Calculated properties

compound  symmetry  theory  remark  formation energy from the elements [eV atom⁻¹]  measured
monoclinic HfO2  P21/c  GGA-PBE  doubtful: it includes the strain energy of another functional's geometry  -3.46  formation enthalpy -1113 kJ/mol (monoclinic, 298 K)
KAsF6  R-3  GGA-PBEsol  -  -2.42  -